Calculated properties

clean GaN(10-10) surface, reaction PH3(g) → PH2* + H* (dissociative adsorption; PH2 goes to the Ga atom and H to the N atom) at two bonded surface atoms (bare Ga and bare N), 1.32 nm² cell | transition-state theory on RPBE//r2SCAN+rVV10 (remark: r2SCAN+rVV10 missed its lab check on barriers) | log10 r (r in s⁻¹ per free site), from the gas phase at 1 Torr and 700 °C 0.8 | log10 r (r in s⁻¹ per free site), from the gas phase at 1 Torr and 900 °C 1.2 | log10 r (r in s⁻¹ per free site), from the gas phase at 1 Torr and 1100 °C 1.6 | log₁₀ of the first-order rate constant for reaction from the adsorbed state, in s⁻¹, at 700 °C 9.6 | log₁₀ of the first-order rate constant for reaction from the adsorbed state, in s⁻¹, at 900 °C 10.2
amorphous Si2N2O surface with 1.7 NH2/nm², 3.4 OH/nm² and 3.4 NH/nm², etch step (*N)(*O)2Si(OH) + H2O(g) → (*N)(*O)Si(OH)2 + *OH (H2O breaking the Si-O back bond), at the Si that starts bonded to O at 1.62, O at 1.63, O at 1.63 and N at 1.71 Å, whose 1.63 Å bond breaks, 1.18 nm² cell | transition-state theory on rev-vdW-DF2//r2SCAN+rVV10 (remark: r2SCAN+rVV10 missed its lab check on barriers; a higher saddle may lie on the way; its edge-sharing tetrahedra may be unusually reactive; one patch of a glass that a learned potential made; one site of one small amorphous model; the surface is metastable, as it has a lower form) | log₁₀ of the barrier-crossing rate (s⁻¹ per free site) from the gas phase at 250 °C and 1 Torr -5.0 | log₁₀ of the barrier-crossing rate (s⁻¹ per free site) from the gas phase at 600 °C and 1 Torr -2.2 | base-10 logarithm of the first-order rate constant in s⁻¹ for reaction of the adsorbed reactant at 25 °C -13.3 | base-10 logarithm of the first-order rate constant in s⁻¹ for reaction of the adsorbed reactant at 250 °C -2.0 | base-10 logarithm of the first-order rate constant in s⁻¹ for reaction of the adsorbed reactant at 600 °C 4.1
amorphous SiO2 (1.4 free OH per nm²), ligand transfer O* + BBr3 → O-BBr2* + Br*, which hands Br to a top Si atom (originally bonded to 4 O), 1.45 nm² cell | transition-state theory on HSE06-D3(BJ)//r2SCAN+rVV10 (remark: not checked against measurements; one patch of a glass that a learned potential made; the site is in a strained three-membered ring; the surface is metastable, as it has a lower form) | log10 r (r in s⁻¹ per free site) from the gas phase at 1 Torr, 150 °C 3.5 | log10 r (r in s⁻¹ per free site) from the gas phase at 1 Torr, 250 °C 3.0 | log10 r (r in s⁻¹ per free site) from the gas phase at 1 Torr, 350 °C 2.7 | log10 of the first-order rate constant in s⁻¹ for reaction of the adsorbed reactant at 150 °C 8.9 | log10 of the first-order rate constant in s⁻¹ for reaction of the adsorbed reactant at 250 °C 9.6 | log10 of the first-order rate constant in s⁻¹ for reaction of the adsorbed reactant at 350 °C 10.1
H-covered Ge(001)-2×1, reaction Si3H8(g) + H* → SiH3* + Si2H6(g) (exchange with a surface group; the two bonds swap partners) at a surface Sn atom next to Ge, 2.56 nm² cell | transition-state theory on ωB97M-V//r2SCAN+rVV10 with a CCSD(T) cluster correction (remark: not checked against measurements) | log10 r (r in s⁻¹ per free site), from the gas phase at 1 Torr and 300 °C -12.3 | log10 r (r in s⁻¹ per free site), from the gas phase at 1 Torr and 400 °C -10.3 | log10 r (r in s⁻¹ per free site), from the gas phase at 1 Torr and 500 °C -8.7 | log₁₀ of the first-order rate constant for reaction from the adsorbed state, in s⁻¹, at 300 °C -5.0 | log₁₀ of the first-order rate constant for reaction from the adsorbed state, in s⁻¹, at 400 °C -2.3 | log₁₀ of the first-order rate constant for reaction from the adsorbed state, in s⁻¹, at 500 °C -0.3
β-Si3N4(0001) slab capped with 6.0 NH2/nm² and 6.0 NH/nm², etch step (*N)2Si(OH)2 + HF(g) → (*N)SiF(OH)2 + *NH (HF breaking the Si-N back bond; once the site has reacted with 1 H2O; the site also has a dative bond to *NH2), 1.50 nm² cell | transition-state theory on HSE06-D3(BJ)//r2SCAN+rVV10 with a CCSD(T) cluster correction (remark: r2SCAN+rVV10 missed its lab check on barriers; a higher saddle may lie on the way; a lower path may exist; includes the relief of any strain from the step before) | log₁₀ of the barrier-crossing rate (s⁻¹ per free site) from the gas phase at 250 °C and 1 Torr -4.1 | log₁₀ of the barrier-crossing rate (s⁻¹ per free site) from the gas phase at 600 °C and 1 Torr -1.3 | base-10 logarithm of the first-order rate constant in s⁻¹ for reaction of the adsorbed reactant at 25 °C -10.4 | base-10 logarithm of the first-order rate constant in s⁻¹ for reaction of the adsorbed reactant at 250 °C -0.5 | base-10 logarithm of the first-order rate constant in s⁻¹ for reaction of the adsorbed reactant at 600 °C 4.8
hydroxylated monoclinic-phase HfO2 (-111), OH site density 2.3 per nm² terminal plus 2.3 per nm² bridging, reaction O-Ti(OiPr)3* + H2O → O-Ti(OH)(OiPr)2* + iPrOH (co-reactant's ligand exchange; following O-H* + Ti(OiPr)4 → O-Ti(OiPr)3* + iPrOH; the grafted Ti is bonded to two O of the surface), 1.31 nm² cell | transition-state theory on ωB97M-V//r2SCAN+rVV10 (remark: r2SCAN+rVV10 missed its lab check on barriers; the barrier may be largely the molecule's release from another site) | log10 r (r in s⁻¹ per free site), from the gas phase at 1 Torr and 300 °C -1.7 | log10 r (r in s⁻¹ per free site), from the gas phase at 1 Torr and 400 °C -1.2 | log₁₀ of the first-order rate constant for reaction from the adsorbed state, in s⁻¹, at 100 °C -8.7 | log₁₀ of the first-order rate constant for reaction from the adsorbed state, in s⁻¹, at 200 °C -4.2 | log₁₀ of the first-order rate constant for reaction from the adsorbed state, in s⁻¹, at 300 °C -1.2 | log₁₀ of the first-order rate constant for reaction from the adsorbed state, in s⁻¹, at 400 °C 0.9
H-covered Ge(001)-2×1, reaction Si3H8(g) + H* → Si2H5* + SiH4(g) (exchange with a surface group; the molecule's Si atom gives one of its own H atoms to the leaving group, and takes the surface's) at a surface Ge atom, 2.56 nm² cell | transition-state theory on RPBE//r2SCAN+rVV10 (remark: not checked against measurements) | log10 r (r in s⁻¹ per free site), from the gas phase at 1 Torr and 300 °C -16.0 | log10 r (r in s⁻¹ per free site), from the gas phase at 1 Torr and 400 °C -13.3 | log10 r (r in s⁻¹ per free site), from the gas phase at 1 Torr and 500 °C -11.4
3C-SiC(001)-2×1, otherwise covered with H, reaction SiH2Cl2(g) → SiHCl2* + H* (dissociative adsorption) at the two atoms of one dimer (bare Si and bare Si), 1.52 nm² cell | transition-state theory on RPBE//r2SCAN+rVV10 (remark: r2SCAN+rVV10 missed its lab check on barriers; a barrierless path may exist) | log10 r (r in s⁻¹ per free site), from the gas phase at 1 Torr and 1100 °C -0.7 | log10 r (r in s⁻¹ per free site), from the gas phase at 1 Torr and 1350 °C -0.3 | log10 r (r in s⁻¹ per free site), from the gas phase at 1 Torr and 1600 °C 0.0